{"compound": "Nb3SnSe2S6", "system": "atomically thin sheet", "method": "WC", "work function [eV]": 5.40}
{"compound": "hexagonal Ti4InAlC2", "space_group": "P-6m2", "system": "neutral point defect Al(Ti) (site 1 of 2), 32-atom cell, from the pure elements", "method": "PET-OMat-S (machine-learned potential)", "ΔEf [eV]": 1.94}
{"compound": "hexagonal BN", "space_group": "P-6m2", "system": "atomically thin sheet, 3 layers", "measured": "BN (cubic, F-43m): electron affinity -0.3 eV", "method": "revPBE", "electron affinity (EA) [eV]": 1.21}
{"compound": "monoclinic Mn2Au5", "space_group": "C2/m", "system": "(100) facet, 9.0 Å film", "method": "GGA-PBEsol", "average distance from each atom to its closest neighbor [Å]": 2.728, "film thickness (nucleus to nucleus) [Å]": 8.058, "closest atom–atom distance [Å]": 2.683}
{"compound": "CsBrF4", "space_group": "Immm", "system": "neutral F vacancy (site 1 of 3), 24-atom cell", "method": "PBE0@PBE", "remark": "doubtful", "computed largest eigenvalue gap in the neighborhood of the Fermi level [eV]": 3.482}
{"compound": "orthorhombic ordered Ta0.5Nb0.5P", "space_group": "Pmm2", "system": "point defect S(P) (next to 2 Nb and 4 Ta), 25% S", "method": "PW91", "remark": "doubtful: the average over energy may be far from the value at the Fermi level itself, and can even change the other way", "density of states within about 0.4 eV of the Fermi energy [states/eV per atom]": 0.307}
{"compound": "hexagonal MoB2", "space_group": "P63/mmc", "measured": "MoB2 (phase not stated): Young's modulus 569 GPa", "method": "GGA-PBEsol", "density of states within about 0.2 eV of the Fermi energy [states/eV per atom]": 0.207, "Hill-averaged shear modulus GH [GPa]": 226.4, "VRH Young's modulus [GPa]": 542.3, "C11 [GPa]": 521.5, "C12 [GPa]": 203.0, "C13 [GPa]": 96.39}
{"compound": "cubic Ta2MoCo", "space_group": "Fm-3m", "system": "(110) facet, 6.6 Å film", "method": "EAM (force field)", "surface energy per unit area [J/m^2]": 2.04}
{"compound": "orthorhombic Sr2PbO4", "space_group": "Pbam", "system": "neutral point defect V(O) (next to 1 Pb), 28-atom cell, from the pure elements", "method": "GGA-PBEsol", "ΔEf [eV]": 2.97}
{"compound": "W7Mo", "space_group": "C2/m", "system": "neutral Mo vacancy, 32-atom cell, Mo-rich", "method": "r²SCAN", "ΔEf [eV]": 3.55}
{"compound": "SrNi2As2", "space_group": "I4/mmm", "system": "(101) surface, 7.7 Å film", "method": "GGA-PBE", "surface energy per unit area [J/m^2]": 0.68}
{"compound": "Cu", "space_group": "Fm-3m", "system": "(001) surface, 10.9 Å film", "measured": "work function 4.59 eV (fcc, single crystal, (001) face)", "method": "PBEsol+D3(BJ)", "work function [eV]": 4.33}